First-principles data

Crystal	Space group	Functional	Depth of the in-gap state of the self-trapped hole [eV]	Stabilisation energy of the self-trapped hole relative to the delocalised hole [eV]
FeSn₂(CN)₆	No. 147	r2SCAN+rVV10	1.05	0.22